At the ωB97M-V/SMD//B3LYP-D4 level, the second intermediate in the aqueous cleavage of the Si-Si bond of Si(SiH3)3-SiH3 (a cluster model of silicon) by water (helped by NH3) (3 further explicit waters, etchant at 1 mol/L, associative path; at this point: with the bond broken and a new group on the center) shows a Wiberg index of the scissile Si–Si bond to the leaving group of 0.03, an IAO atomic charge at the Si centre of 0.48 e, a charge of the departing Si atom in the intrinsic atomic orbital basis of -0.18 e and a bond order (Wiberg) of the new Si–O linkage of 0.74.
According to ωB97M-V/SMD//B3LYP-D4, the first intermediate in the aqueous cleavage of the Si-Si bond of SiH3-SiH3 (a cluster model of silicon) by OH⁻ (1 further explicit water, etchant at 1 mol/L, associative path; at this point: adduct) has a Wiberg index of the scissile Si–Si bond to the leaving group of 0.95, an IAO atomic charge at the Si centre of 0.57 e, a charge of the departing Si atom in the intrinsic atomic orbital basis of 0.29 e and a bond order (Wiberg) of the new Si–O linkage of 0.39.
According to ωB97M-V/SMD//B3LYP-D4, the fourth intermediate in the aqueous cleavage of the Si-Si bond of SiF3-SiH3 (a cluster model of silicon) by NH2O⁻ (3 further explicit waters, etchant at 1 mol/L, associative path; at this point: adduct) has a Wiberg index of the scissile Si–Si bond to the leaving group of 0.78, an IAO atomic charge at the Si centre of 1.65 e and a charge of the departing Si atom in the intrinsic atomic orbital basis of 0.17 e.
According to ωB97M-V/SMD//B3LYP-D4, the second transition state in the aqueous cleavage of the Si-Si bond of SiF3-SiH3 (a cluster model of silicon) by OH⁻ with N(CH3)4⁺ (3 further explicit waters, etchant at 1 mol/L, its parts already together, associative path; at this point: Si-Si breaks) has a Wiberg index of the scissile Si–Si bond to the leaving group of 0.16, an IAO atomic charge at the Si centre of 2.04 e and a charge of the departing Si atom in the intrinsic atomic orbital basis of -0.28 e.
According to ωB97M-V/SMD//B3LYP-D4, the second transition state in the aqueous oxidation of the Si-Si bond of SiH2(SiH3)-SiH3 (a cluster model of silicon) by H2O2 (1 further explicit water, etchant at 1 mol/L, multistep oxidation; at this point: Si-O forms, Si-Si breaks and O-O breaks) has a Wiberg index of the scissile Si–Si bond to the leaving group of 0.88, an IAO atomic charge at the Si centre of 0.17 e, a charge of the departing Si atom in the intrinsic atomic orbital basis of 0.56 e and a Wiberg bond index of the forming Si–O bond of 0.09.
According to ωB97M-V/SMD//B3LYP-D4, the first transition state in the aqueous cleavage of the Si-Si bond of SiF-Si at a corner of a ten-atom cage cut from silicon and capped with H, as on a (111) face (a cluster model of silicon) by water (helped by H3PO4) (3 further explicit waters, etchant at 1 mol/L, associative path; at this point: Si-O forms) has a Wiberg index of the scissile Si–Si bond to the leaving group of 0.89, an IAO atomic charge at the Si centre of 0.69 e, a charge of the departing Si atom in the intrinsic atomic orbital basis of 0.14 e and a Wiberg bond index of the forming Si–O bond of 0.42.
At the ωB97M-V/SMD//B3LYP-D4 level, the first transition state in the aqueous oxidation of the Si-Si bond of SiH2-Si on an edge of a ten-atom cage cut from silicon and capped with H, as on a (100) face (a cluster model of silicon) by H2O2 with F⁻ (3 further explicit waters, etchant at 1 mol/L, its parts already together, multistep oxidation; at this point: Si-O forms and 2 H transfers) shows a Wiberg index of the scissile Si–Si bond to the leaving group of 0.85, an IAO atomic charge at the Si centre of 0.41 e, a charge of the departing Si atom in the intrinsic atomic orbital basis of -0.05 e and a Wiberg bond index of the forming Si–O bond of 0.21.
According to ωB97M-V/SMD//B3LYP-D4, the first transition state in the aqueous cleavage of the Si-Si bond of Si(OH)3-Si(SiH3)2GeH3 (a cluster model of SiGe) by HF (3 further explicit waters, etchant at 1 mol/L, associative path; at this point: Si-F forms) has a Wiberg index of the scissile Si–Si bond to the leaving group of 0.86, an IAO atomic charge at the Si centre of 1.59 e, a charge of the departing Si atom in the intrinsic atomic orbital basis of -0.21 e and a Wiberg bond index of the forming Si–F bond of 0.20.
According to ωB97M-V/SMD//B3LYP-D4, the second transition state for aqueous OH⁻ cleaving the Si-Si bond of the Si model cluster Si(SiH3)F2-SiH3 (4 further explicit waters, etchant at 1 mol/L, associative path; at this point: Si-Si breaks and H transfer) has a Wiberg index of the scissile Si–Si bond to the leaving group of 0.14, an IAO atomic charge at the Si centre of 1.58 e and a charge of the departing Si atom in the intrinsic atomic orbital basis of -0.27 e.
At the ωB97M-V/SMD//B3LYP-D4 level, the second transition state for aqueous OH⁻ cleaving the Si-Si bond of the Si model cluster Si(SiH3)(OH)2-SiH3 (1 further explicit water, etchant at 1 mol/L, associative path; at this point: Si-Si breaks) shows a Wiberg index of the scissile Si–Si bond to the leaving group of 0.38, an IAO atomic charge at the Si centre of 1.40 e and a charge of the departing Si atom in the intrinsic atomic orbital basis of -0.13 e.
According to ωB97M-V/SMD//B3LYP-D4, the transition state in the aqueous cleavage of the Si-Si bond of SiH2(SiH3)-SiH3 (a cluster model of silicon) by water (4 further explicit waters, in pure water, direct path with no adduct; at this point: Si-O forms, Si-Si breaks and 4 H transfers) has a Wiberg index of the scissile Si–Si bond to the leaving group of 0.42, an IAO atomic charge at the Si centre of 0.68 e, a charge of the departing Si atom in the intrinsic atomic orbital basis of -0.11 e and a Wiberg bond index of the forming Si–O bond of 0.54.
According to ωB97M-V/SMD//B3LYP-D4, the first transition state in the aqueous cleavage of the Si-Si bond of Si(OH)3-Si(OH)3 (a cluster model of silicon) by HF2⁻ (3 further explicit waters, etchant at 1 mol/L, associative path; at this point: Si-F forms) has a Wiberg index of the scissile Si–Si bond to the leaving group of 0.80, an IAO atomic charge at the Si centre of 1.42 e, a charge of the departing Si atom in the intrinsic atomic orbital basis of 1.46 e and a Wiberg bond index of the forming Si–F bond of 0.17.